Simulation summary

According to DFT (r2SCAN), ScPdGa (space group P63/mmc) has a formation energy from the elements of -0.91 eV per atom. According to DFT (PBEsol), triclinic As2SnTeSe4 (space group P1) (on the lattice of Sb2SnTeSe4) (remark: doubtful) has a hole eff. mass (directional harmonic avg.) of 0.793 mₑ. At the DFT (r2SCAN) level, tetragonal MnNi2Al3 (space group P4/mmm) shows a compression modulus of 127 GPa. At the DFT (r2SCAN) level, tetragonal LaIr2Zn2 (space group I4/mmm) shows a compression modulus of 124 GPa. According to PET-OMat-S (machine-learned potential), tetragonal Pt2NbGe2 (space group I4/mmm) (remark: without LO-TO splitting) has a highest Γ-point phonon frequency of 307 cm-1. At the PBEsol+DMFT level, tetragonal TaMoCo4Al2 (space group P4/mmm) shows a largest paramagnetic-state d-shell local moment at long times of 0.567 μB, a maximum instantaneous local moment of a d shell of 1.762 μB and a quasiparticle mass enhancement factor m*/mb of 1.946. At the optB88-vdW level, monoclinic CuCdAlS3 (space group Cm) shows a computed band-gap energy of 0.92 eV. At the r²SCAN+rVV10 level, orthorhombic TaMo3S8 (space group Imm2) shows a computed band-gap energy of 0.00 eV.